DFT results

compound & symmetry & system & method & remark & result \\
\hline
bond scission of adsorbed CF₃C(O)O that gives CF₂C(O)O* and F* on copper (111) & - & - & rev-vdW-DF2 & - & breaking C-F bond distance at the TS 2.14 angstrom; magnitude of the TS imaginary frequency with the slab atoms held fixed 218 cm^-1; net charge on the adsorbate at the saddle point (Bader partitioning) -1.12 e; ΔZPE‡ (forward) -0.09 eV \\
amorphous Ga2O3 & - & O atom (bonded to 3 Ga; 2.98 Å from the defect) at an O vacancy (charge 0; the missing O was bonded to 3 Ga; nearest metals Ga at 1.3 Å, Ga at 1.8 Å, Ga at 1.9 Å, Ga at 3.2 Å and Ga at 3.4 Å) & LAK on r2SCAN geometries & such values missed their lab check; a learned potential made the glass; includes a lasting rearrangement of the glass & ¹⁷O QCC (C_Q) 5.68 MHz \\
SF₄ adsorbed on the (0001) face of β-Si₃N₄ carrying 6.0 × 10¹⁴ cm⁻² NH₂ and 6.0 × 10¹⁴ cm⁻² NH & - & not dissociated, surface concentration 0.67E14 cm-2 & r2SCAN+rVV10 & not checked against measurements & electronic adsorption energy ΔE_ads, exothermic negative -0.67 eV \\
metal-insulator-metal stack (monoclinic HfO₂(001), Ti₃AlC(001) electrodes) & - & Ti atom (bonded to 1 O at 2.32 Å, 3 Al at 2.73 to 3.07 Å and 4 Ti at 2.89 to 3.00 Å; 2.3 Å from the defect's centre; 0.3 Å outside the electrode's outer plane) at a C vacancy (2.0 Å into the electrode from the electrode's outer plane) in a stack & r2SCAN ΔSCF & atoms' shifts narrowly missed their lab check; one small model of the interface; the stack's own moments are left out & XPS binding energy of Ti 2p3/2 with respect to the Fermi level, calibrated to a single experimental line 454.41 eV; shift in the titanium 2p binding energy from its average in the interior of the electrode in the structure without the defect 0.23 eV \\
perovskite-structured SrZrO₃ & - & pseudomorphic (111) layer, equibiaxial strain +2%, crystal symmetry P21/c & r2SCAN+rVV10 & not checked against measurements & fraction of O character at the top of the valence band 0.95; proportion of the conduction band edge derived from zirconium states 0.85; proportion of the conduction band edge derived from strontium states 0.11 \\
W at the coincidence interface of Ru(0001) with Si-terminated 3C-SiC(111) & - & one solute atom per 0.76 nm², matched at 4:3 surface cells, rotated by 30°, SiC strained by 1.4% and 1.4% & r²SCAN & not checked against measurements; an idealized interface, with no sites tried inside the SiC & energy change on moving the solute from a substitutional site in bulk Ru to the most stable segregation site -0.32 eV \\
Ru2Al3 & I4/mmm & - & TASK & not checked against measurements & Sharvin conductance per unit area through the (001) plane 0.268 ×10¹⁵ S/m²; Sharvin conductance per unit area through the (100) plane 0.488 ×10¹⁵ S/m²; Sharvin conductance per unit area through the (110) plane 0.514 ×10¹⁵ S/m²; Sharvin conductance per unit area through the (101) plane 0.480 ×10¹⁵ S/m²; Sharvin conductance per unit area through the (111) plane 0.511 ×10¹⁵ S/m²; mean ballistic G/A, averaged over all planes 0.438 ×10¹⁵ S/m² \\
IGZO & P2/m, #10 & W dopant on an In site (W_In), cation-ordered structure, In site coordinated by 6 O, average distance 2.19 Å, total magnetic moment 0 μB for q = +3 and 1 μB for q = +2 & HISS & such values missed their lab check & vertical luminescence energy for conduction-band electron capture, initial defect charge +3 0.31 eV; vertical photoionisation energy for electron release from charge state +2 2.84 eV; vertical transition energy for radiative hole capture, initial charge state +2 1.20 eV; vertical optical transition energy for hole ionization at q = +3 3.73 eV \\
Si(001) 2×1 surface without co-adsorbates & - & reaction F* + H* → HF(g) (recombinative desorption) at neighbouring atoms of two dimers in one row (Ge-F and Ge-H), lateral cell area of 2.36 nm² & r2SCAN+rVV10 & a state with two lone dangling bonds may have a lower, spin-polarized form & zero-point vibrational contribution to the energy of reaction to the separated products -0.02 eV \\
BaCuP (barium copper phosphide) & P6₃/mmc, #194 & r²SCAN geometry & GGA-PBEsol & - & mean Fermi velocity vF 4.59 ×10⁵ m/s \\
the gas-phase dissociation Ir(SiH3)(CO)3⁺ → Ir(CO)3⁺ + SiH3 & - & - & ωB97M-V//ωB97X-D3(BJ) & not checked against measurements & 0 K dissociation energy 2.54 eV \\
SiH₂Cl₂ adsorbate on Mo(111) & - & - & rev-vdW-DF2 & this method missed its lab check on binding energies; some starts fell apart, so it may be short-lived & harmonic ΔG_ads at 200 °C, 10 Pa -0.82 eV; harmonic ΔG_ads at 300 °C, 10 Pa -0.57 eV; harmonic ΔG_ads at 400 °C, 10 Pa -0.32 eV \\
gallium(III) nitride & - & H-Al pair (Hᵢ–Al_Ga), charge +1, Cs symmetry, local vibrational mode: the 5th highest of 6, in a phonon gap & r²SCAN & its lab check passed, but had no case like this & harmonic vibrational wavenumber 397 cm^-1 \\
HfCl₄ adsorbed on H-terminated Si(111), with one H on each top Si atom & - & not dissociated, surface concentration 0.87E14 cm-2 & r2SCAN+rVV10 & - & net charge of the adsorbed species by Bader partitioning -0.03 e; change in vacuum level on adsorption 0.29 eV \\
clean TiN(100) & - & full inhibitor layer of acetic acid (bound by AcOH → C2H3O2* + ½ H2), 1.78 nm² surface unit cell, packing density 5.6 molecules/nm² & RPBE//r2SCAN+rVV10 & r2SCAN+rVV10 missed its lab check on layers' densities and losses & mean reaction energy, ΔE_rxn, per molecule -1.32 eV; ΔE_rxn for re-adsorbing the most weakly bound molecule -1.20 eV \\
C₂H₂(ads) on O-precovered Rh(111) with an O areal density of 11.9 × 10^14 cm⁻² & - & lateral cell area: 1.01 nm² & r2SCAN+rVV10//rev-vdW-DF2 & the same calculation in rev-vdW-DF2 missed its lab check on clean surfaces; the layer rearranges into a higher form than its reference, and a lower one may exist; the slab's lower magnetic state isn't used & adsorbate binding energy (negative = attractive) -1.98 eV; shift in adsorption energy vs. the clean surface (positive if weaker) 1.17 eV \\
rutile-type TiO₂ with 1 La and 1 Ta substituted on the Ti sublattice per 16-formula-unit cell & - & lowest-energy arrangement identified, unstressed, P1, a ≤ b in the ideal rutile setting, single-domain constant-strain response at 0 K & LDA & the same calculation in r2SCAN+rVV10 missed its lab check; the rutile cell is partly reconstructed; the rutile cell can't hold a distortion that may lower it; the cell is polar, so this may be a frozen ferroelectric's response; undoped rutile TiO2 comes out much too soft & smallest principal value of the zero-frequency dielectric tensor 66.6; intermediate principal static dielectric constant 134; largest principal component of the total (electronic + ionic) static dielectric tensor 192 \\
4-layer stack of H-MoTe2 in AbA BcB CaC AbA stacking & - & site letters run upward through the stack, cations lowercase and anions uppercase & HSE06-D3(BJ) on r2SCAN+rVV10 geometries & not checked against measurements & ΔV (top vacuum − bottom vacuum) -157.5 mV; P_2D (out of plane, positive upward) -1.395 pC/m \\
CoCp2 adsorbed on amorphous Al2O3 with 7.2 OH per nm² & - & not dissociated, surface concentration 0.90E14 cm-2 & HSE06-D3//r2SCAN+rVV10 & not checked against measurements; one small patch, and a learned potential made the glass; the surface is metastable, as it has a lower form & electronic adsorption energy ΔE_ads, exothermic negative -0.94 eV \\
amorphous In-Ga-Zn oxide (In:Ga:Zn = 2:1:1) & - & Ga atom (neighbours O at 1.87, 1.87 and 1.89 Å; H at 1.54 Å; nearest metal In at 3.00 Å; 1.54 Å from the defect) at interstitial H (charge -1; as H on metal; nearest metals Ga at 1.5 Å, In at 2.3 Å, In at 2.9 Å, In at 3.1 Å and In at 3.3 Å) & LAK on r2SCAN geometries & such values missed their lab check; a learned potential made the glass; usually not the lowest form at this charge; includes a lasting rearrangement of the glass; the sign means little, as η is near 1 & ⁷¹Ga C_Q 29.0 MHz; electric field gradient asymmetry parameter 0.97 \\
gas-phase ligand exchange Rh(acac)(cod) + AlH3 → RhH(cod) + AlH2(acac) & - & acac: acetylacetonate, cod: 1,5-cyclooctadiene & PW6B95-D3(BJ)//ωB97X-D3(BJ) & not checked against measurements; a lower saddle may exist & ΔHTS (298 K, singlet, step 2 of 2, vs. separated reactants) -132.7 kJ mol⁻¹ \\
gaseous SiF3(NH3)⁺ & - & singlet, cation of: amminetrifluorosilicon & ωB97X-D3(BJ) & - & vibrational zero-point energy 1.371 eV; lowest harmonic wavenumber ν̃_min 104 cm^-1; highest harmonic frequency ω_max 3486 cm^-1 \\
amorphous In-Ga-Zn oxide (In:Ga:Zn = 4:1:1) & - & O atom (bonded to 1 In, 1 Ga and 2 Zn; to 1 In, 1 Ga and 1 Zn without the defect; 3.20 Å from the defect) at an O vacancy holding two H (charge +2; as one H on metal and a hydroxyl; the missing O was bonded to 3 In and 1 Ga; nearest metals In at 2.2 Å, In at 2.2 Å, In at 2.3 Å, Ga at 2.4 Å and In at 3.1 Å) & HSE06 on r2SCAN geometries & such values missed their lab check; a learned potential made the glass & ¹⁷O QCC (C_Q) -2.35 MHz \\
wurtzite AlN with 8.33% Ca and 4.17% V on the cation sublattice & - & unstressed, one Al₄₂Ca₄V₂N₄₈ SQS, uniform polarity inversion across the flat-layer hexagonal state & r2SCAN+rVV10 & not checked against measurements & ferroelectric switching barrier 188.3 meV per formula unit; energy difference between the reversed and initial states at fixed dopant positions 4.2 meV per formula unit; Psp (half the switching charge along c) 126.9 μC/cm² \\
nitrided SiO₂ film on a 4H-SiC(11-20) substrate & - & model's 8 Si atoms bonded to two N, one C and one O in the 4H-SiC in a stack & PBEsol on HSE06 geometries & atoms' shifts narrowly missed their lab check; one small model of the interface; the frozen core made Si's shifts 12% too large in test molecules & mean initial-state Si 2p binding-energy shift (relative to the mean line inside the 4H-SiC) 0.73 eV; lowest initial-state Si 2p binding-energy shift (relative to the mean line inside the 4H-SiC) 0.57 eV; highest initial-state Si 2p binding-energy shift (relative to the mean line inside the 4H-SiC) 1.00 eV \\
amorphous SiO₂ surface with a coverage of 4.1 OH/nm² & - & etch step (*O)SiF3 + MeOH(g) → *OH + SiF3(OCH3)(g) (MeOH breaking the last Si-O back bond; once the site has reacted with 2 HF), initial d(Si-F) = 1.56, 1.57, 1.57 Å and d(Si-O) = 1.60 Å at the reacting Si, 1.60 Å bond broken, cell area 1.45 nm² & rev-vdW-DF2//r2SCAN+rVV10 & not checked against measurements; one patch of a glass that a learned potential made; one site of one small amorphous model; the surface is metastable, as it has a lower form & adsorption energy E_ads before reaction (negative = exothermic) -0.69 eV; overall reaction energy (isolated reactants to isolated products) 0.28 eV; reaction energy ΔE at the most favourable site found (isolated reactants to isolated products) 0.04 eV; relative energy of the adsorbed product state (separated reactants = 0) -0.34 eV \\
Al(C₂H₅)₃_ads → Al(C₂H₅)₂_ads + C₂H₅_ads on CuAl₂(001) (θ phase, Al termination, 8.2 preadsorbed Cl/nm²) & - & lateral cell area: 1.46 nm² & rev-vdW-DF2 & the surface itself rearranges & breaking Al-C bond distance at the TS 3.11 angstrom; magnitude of the TS imaginary frequency with the slab atoms held fixed 30 cm^-1; net charge on the adsorbate at the saddle point (Bader partitioning) 0.18 e; ΔZPE‡ (forward) 0.05 eV \\
the gas-phase ion-pair formation e⁻ + GeCl3 → GeCl2⁺ + Cl⁻ + e⁻ & - & - & B2GP-PLYP-D3(BJ)//ωB97X-D3(BJ) & not checked against measurements & thermochemical threshold at 0 K 8.49 eV \\
O₂ as a molecular interstitial in an amorphous oxide with cation composition In:Ga = 3:1 & - & adjacent to a void, where the charge 0 state is a triplet O₂ molecule with no metal bound to either O & HSE & a learned potential made the glass; not checked against measurements, and a related check on crystals missed; one site in one model & trap depth Ec − Et (-2/0) 0.28 eV; trap depth Ec − Et (-1/0) 0.14 eV; trap depth Ec − Et (-2/-1) 0.41 eV \\
bare W(110) slab & - & HfCl4 adsorbed on a full inhibitor layer of dichlorodimethylsilane (bound by SiMe2Cl2 → SiC2H6* + 2 Cl*; 2.0 per nm²), less one molecule per cell,, slab cell with a surface area of 1.48 nm² & transition-state theory on rev-vdW-DF2//r2SCAN+rVV10 & not checked against measurements; the inhibitors move aside, over an unknown barrier; with estimated vibrations & Arrhenius activation energy Ea,des for desorption of the intact molecule, T = 250 °C 2.55 eV; lg(k_des/s⁻¹), molecular desorption, T = 150 °C -12.1; lg(k_des/s⁻¹), molecular desorption, T = 250 °C -6.3; lg(k_des/s⁻¹), molecular desorption, T = 350 °C -2.3 \\
gas-phase dissociative ionization e⁻ + FeCpCl(CO) → FeCpCl + CO⁺ + 2 e⁻ & - & - & PBE0-D3(BJ)//ωB97X-D3(BJ) & not checked against measurements; a ground state's spin is unsure & thermochemical threshold at 0 K 14.32 eV \\
single Mo adatom at an A step (with a square microfacet) of Ru(0001) & - & - & GGA-PBEsol & - & adsorption energy difference between the foot of the step and the terrace (step minus terrace, negative if the step is favored) -1.183 eV \\